DFT results

Y2GeI2 (space group No. 166), temperature: 300 | r2SCAN+D4 | lattice contribution to the c-axis thermal conductivity at 300 K from Boltzmann transport theory at the r2SCAN level 0.69 W/m·K
Ge2Se3 (space group No. 166) | vdW-DF-cx | calculated bandgap energy 0.00 eV [expt.: Ge2Se3 (amorphous): optical gap = 1.8 eV]
Ba3Fe3NbSi2O14 (space group No. 150) | r2SCAN+U | cell volume per atom 14.5 Å³ per atom
CaPbSnTe3 (space group No. 44), temperature: 600, bands: hse06, carriers: holes, doping: 19 | phonons at Γ and the response to a field (r2SCAN+rVV10) | effective polar optical phonon energy 15 meV
Sr3N (space group No. 167) | r²SCAN | shear modulus of elasticity 8 GPa | Young's modulus (Y) 22 GPa
LiCaBr5 (space group No. 62) | r²SCAN | high-frequency dielectric constant 4.11 | lowest optical phonon frequency ω_opt(Γ) 26 cm-1 | highest Γ-point phonon frequency including LO–TO splitting 332 cm-1
PbMnGeO5 (space group No. 55) | r2SCAN+U | cell volume per atom 11.8 Å³ per atom
Heusler Ru2TiAl (space group No. 225), spin-orbit: if heavy | linear response in r2SCAN | electron-phonon coupling constant 0.50
BaLaThCu2AuBi4 (space group No. 9) | r2SCAN+rVV10 | cell volume per atom 26.8 Å³ per atom
Ta3V5O15 (space group No. 2) | r2SCAN+U | shear modulus of elasticity 91 GPa | Young's modulus (Y) 237 GPa
Sc4Nb5C4N5 (space group P-3m1) | r²SCAN | calculated bandgap energy 0.00 eV
InAl2Sb3 (space group No. 44) | PBEsol, with HSE06's band energies | acoustic scattering fraction of the p-type resistivity ρac/ρ (nearest 5%) 15 % | τm (holes) 110 fs | μp along the axis of maximum hole mobility, from full matrix elements 800 cm2/V·s | magnitude of the Seebeck coefficient at a hole concentration of 10¹⁸ cm⁻³ in that model 350 μV K⁻¹ | m*_DOS,h (HSE06 bands) 0.36 m_e | p-type weighted mobility μp(md*/m0)^(3/2) 120 cm2/V·s
ordered PbHf0.75Ti0.25O3 (space group No. 7) | MPB, on r2SCAN with the gap of HSE06 | minimum center-to-center spacing of two waveguides at a wavelength of 532 nm 659 nm
ScTeBr (space group No. 59), carriers: electrons | full matrix elements in PBEsol, on HSE06's bands | μn computed using full matrix elements 14 cm2/V·s
ordered CuGa0.5Al0.5Se2 (space group No. 121), temperature: 300 | Boltzmann equation in PET-MAD, on a structure that the potential relaxed and DFT didn't | average κL at 300 K (MLIP, BTE) 6.59 W/m·K | highest principal lattice thermal conductivity at 300 K from the Peierls–Boltzmann equation with a machine-learned force field 7.03 W/m·K | κL along the lowest-κ direction at 300 K (MLIP, BTE) 5.70 W/m·K | ratio of κL along the most conductive direction to that along the least conductive at 300 K (Boltzmann transport, ML interatomic potential) 1.23 | mean phonon thermal conductivity κph at 300 K for isotopically pure material (Boltzmann transport, machine-learned force field) 6.67 W/m·K | average phonon broadening relative to mode frequency at 300 K from the BTE with a machine-learning force field 1.92 %
WPt (space group No. 51) | r2SCAN+rVV10 | net magnetization 0.00 Bohr magnetons per atom